aqueous-phase oxidation of the germanium–silicon bond in GeH2(SiH3)-SiH3 (a model cluster for SiGe) using H2O2 as the oxidant along with HCl, one-step oxidation mechanism, with 3 additional explicit waters, etchant as a preformed complex at 1 M by B3LYP-D4/C-PCM (remark: this method missed its lab check; ωB97M-V's barriers for Ge and SiGe are far above those from measured etch rates) -> Gibbs energy rise at 25 °C (between the two points that set ωB97M-V's barrier) 120.7 kJ/mol
aqueous-phase Si-N cleavage by HF + AcOH in Si(NH2)3-NHSiH3 (SiN cluster model), with 3 extra water molecules treated explicitly, 1 mol L⁻¹ preassembled etchant, via an associative pathway by B3LYP-D4/C-PCM (remark: this method missed its lab check; probably overstates the barrier, as another protonated group would leave first; ωB97M-V's Si-N barriers are far below those from measured etch rates) -> Gibbs energy rise at 25 °C (between the two points that set ωB97M-V's barrier) 23.3 kJ/mol
aqueous-phase Si–Ge bond scission in the SiGe model cluster SiH2(GeH3)-GeH3 by H2O with the assistance of ethylenediamine (EDA), extra explicit waters: 3, etchant: 1 M, mechanism: associative by B3LYP-D4/C-PCM (remark: this method missed its lab check; ωB97M-V's barriers for Ge and SiGe are far above those from measured etch rates) -> Gibbs energy rise at 25 °C (between the two points that set ωB97M-V's barrier) 74.4 kJ/mol
cleavage of the Si–C bond in Si(CH2SiH3)F2-CH2SiH3 (model cluster for SiC or SiCO) by aqueous OH⁻, extra explicit waters: 3, etchant: 1 M, mechanism: associative by B3LYP-D4/C-PCM (remark: this method missed its lab check) -> Gibbs energy rise at 25 °C (between the two points that set ωB97M-V's barrier) 127.2 kJ/mol
aqueous-phase Si–O bond scission in the SiO2 model cluster SiF3-OSi(OH)3 by H2O with the assistance of H2PO4⁻, extra explicit waters: 3, etchant: 1 M, mechanism: associative by B3LYP-D4/C-PCM (remark: this method missed its lab check; a lower path may exist) -> Gibbs energy rise at 25 °C (between the two points that set ωB97M-V's barrier) 43.3 kJ/mol
the aqueous cleavage of the Si-C bond of SiF3-CH3 (a cluster model of a low-k organosilicate) by OH⁻, 3 further explicit waters, etchant at 1 mol/L, associative path by B3LYP-D4/C-PCM (remark: this method missed its lab check) -> Gibbs energy rise at 25 °C (between the two points that set ωB97M-V's barrier) 154.8 kJ/mol
the aqueous cleavage of the Si-O bond of Si(OH)2-O in the ring Si(OH)2O(SiH2O)3 (a cluster model of SiO2) by acid hydrolysis with H3O⁺, 3 further explicit waters, etchant at 1 mol/L, associative path by B3LYP-D4/C-PCM (remark: this method missed its lab check; probably too high, as the hydronium must stay beside the bond) -> Gibbs energy rise at 25 °C (between the two points that set ωB97M-V's barrier) 96.8 kJ/mol
Ti–O bond rupture upon HF2⁻ attack on the Ti-silicate model compound Ti(OH)3-OSi(OH)3 in aqueous media, with 3 extra explicit water molecules and 1 M etchant, route where the new group first attaches to the metal by B3LYP-D4/C-PCM (remark: this method missed its lab check; the metal has fewer neighbors than in many solids, so may react far more easily than its film; the metal may hold too few waters; ωB97M-V's barriers on metals are below measured ones; forms with a further bridge, which can be much lower, were left out) -> Gibbs energy rise at 25 °C (between the two points that set ωB97M-V's barrier) 47.1 kJ/mol
Si-Si bond cleavage in Si(SiH3)F2-SiH3 (a cluster model of silicon) by NH3 in aqueous solution, extra explicit waters: 3, etchant: 1 M, mechanism: associative by B3LYP-D4/C-PCM (remark: this method missed its lab check) -> Gibbs energy rise at 25 °C (between the two points that set ωB97M-V's barrier) 125.6 kJ/mol
Ti-O bond-breaking step in the wet etch of Ti(OH)3-OSi(OH)3 (cluster model of Ti silicate) by aqueous HF with H3O⁺, 3 additional explicit water molecules, 1 M preassociated etchant, incoming ligand binds to the metal first by B3LYP-D4/C-PCM (remark: this method missed its lab check; the metal has fewer neighbors than in many solids, so may react far more easily than its film; the metal may hold too few waters; ωB97M-V's barriers on metals are below measured ones; forms with a further bridge, which can be much lower, were left out) -> Gibbs energy rise at 25 °C (between the two points that set ωB97M-V's barrier) 42.2 kJ/mol
aqueous cleavage of the Si-Si bond of Si(OH)-Si at a corner of a ten-atom cage cut from silicon and capped with H, as on a (111) face (a cluster model of silicon) by water, associative mechanism, in pure water, 3 extra water molecules treated explicitly by B3LYP-D4/C-PCM (remark: this method missed its lab check) -> Gibbs energy rise at 25 °C (between the two points that set ωB97M-V's barrier) 110.6 kJ/mol
Si-O bond breaking by F⁻(aq) in SiO2 modeled as a Si(OH)3-OSi(OH)3 cluster, extra explicit waters: 2, etchant: 1 M, mechanism: associative by B3LYP-D4/C-PCM (remark: this method missed its lab check) -> Gibbs energy rise at 25 °C (between the two points that set ωB97M-V's barrier) 74.1 kJ/mol
the aqueous cleavage of the Si-F bond of Si(SiH3)3-F (a cluster model of silicon after a halogen's etch) by acid hydrolysis with H3O⁺, 1 further explicit water, etchant at 1 mol/L, direct path with no adduct by B3LYP-D4/C-PCM (remark: this method missed its lab check; rough, as its top isn't a saddle; with so few waters the separated reactants lie too high, so the etchant seems too reactive) -> Gibbs energy rise at 25 °C (between the two points that set ωB97M-V's barrier) 103.1 kJ/mol
the aqueous cleavage of the Si-O bond of Si(OH)3-OPO(OH)2 (a cluster model of phosphosilicate glass) by water, 3 further explicit waters, in pure water, associative path by B3LYP-D4/C-PCM (remark: this method missed its lab check) -> Gibbs energy rise at 25 °C (between the two points that set ωB97M-V's barrier) 64.0 kJ/mol
wet-etch step in which aqueous OH⁻ breaks the In-N bond of the InN cluster model In(OH)F(H2O)-NHIn(OH)2(H2O), 3 additional explicit water molecules, 1 M etchant, hydrolysis by B3LYP-D4/C-PCM (remark: this method missed its lab check; the metal has fewer neighbors than in many solids, so may react far more easily than its film; the metal may hold too few waters; ωB97M-V's barriers on metals are below measured ones; forms with a further bridge, which can be much lower, were left out) -> Gibbs energy rise at 25 °C (between the two points that set ωB97M-V's barrier) 64.8 kJ/mol
rupture of the Si–H bond in Si(OH)2F-H on reaction with F⁻ in aqueous medium, extra explicit waters: 3, etchant: 1 M, mechanism: associative by B3LYP-D4/C-PCM (remark: this method missed its lab check) -> Gibbs energy rise at 25 °C (between the two points that set ωB97M-V's barrier) 82.5 kJ/mol